DFT results

Calculations on C14H8O3 in C2/c with r2SCAN+rVV10 yield a hole mass m_h at 23 degrees from [101] of 5.6 m_0, a hole mass m_h at 15 degrees from [10−1] of 6.3 m_0 and a m_h* (∥ b) of 11 m_0.
Calculations on Pu2OBr3 in C2/m, No. 12 with r2SCAN+rVV10 yield a m_h* (∥ b) of 3.4 m_0.
With r2SCAN+U, we obtain for CsNa2MoF6 in P21/c, No. 14 a m_h* (∥ b) of 20 m_0 and a m_h at 2° to [100] of 46 m_0.
Calculations on CaAlO(BO3) in Ccc2, No. 37 with r²SCAN yield an effective mass of holes in the c direction of 6.4 m_0.
Calculations on C8H12FN7O3 in P-1, No. 2 with r2SCAN+rVV10 yield a hole effective mass m_h* at 9° from the (001) normal of 8.3 m_0, a hole mass m_h at 5 degrees from [110] of 16 m_0 and a hole mass m_h at 8 degrees from [1−10] of 28 m_0.
Calculations on needle-like strontium hafnium selenide with r2SCAN+rVV10 yield a m_h* (∥ b) of 0.39 m_0, an effective mass of holes in the c direction of 0.53 m_0 and an a-axis hole mass m_h,a of 0.59 m_0.
With r²SCAN, we obtain for RbAg2PO4 in I-42m, No. 121 a basal-plane hole effective mass of 1.3 m_0 and an effective mass of holes in the c direction of 1.6 m_0.
Calculations on CsPb3Br7 in C2/m, No. 12 with r2SCAN+rVV10 yield a m_h* (∥ b) of 0.95 m_0, a hole eff. mass (14° from c) of 1.6 m_0 and a hole effective mass at 14° from the normal to the bc plane of 2.0 m_0.
With r²SCAN, we obtain for BiFeIO6 in P-31c, No. 163 a basal-plane hole effective mass of 4.8 m_0 and an effective mass of holes in the c direction of 14 m_0.
With r2SCAN+rVV10, we obtain for Tl2GaAlS4 in I-4, No. 82 a basal-plane hole effective mass of 0.63 m_0 and an effective mass of holes in the c direction of 0.61 m_0.
With r²SCAN, we obtain for Dy2O3 in P-3m1 a basal-plane hole effective mass of 1.8 m_0 and an effective mass of holes in the c direction of 0.72 m_0.
With r2SCAN+rVV10, we obtain for K(H2)(SH) in Pmc21, No. 26 an a-axis hole mass m_h,a of 0.63 m_0 and an effective mass of holes in the c direction of 2.4 m_0.
With r²SCAN, we obtain for GaCr5S8 in Cm, No. 8 a m_h* (∥ b) of 2.4 m_0, a m_h at 10° to [100] of 3.2 m_0 and a hole effective mass m_h* at 10° from the (001) normal of 4.9 m_0.
Calculations on Sn4GeSe5 in I4, No. 79 with r2SCAN+rVV10 yield a basal-plane hole effective mass of 0.22 m_0 and an effective mass of holes in the c direction of 0.35 m_0.
Calculations on Tl2Sr(SeO3)2 in C2/m, No. 12 with r2SCAN+rVV10 yield a hole effective mass m_h* at 3° from the (001) normal of 0.77 m_0, a m_h* (∥ b) of 2.0 m_0 and a m_h at 3° to [100] of 4.6 m_0.
Calculations on Li2NiSn3O8 in R-3m, No. 166 with r2SCAN+U yield a basal-plane hole effective mass of 12 m_0.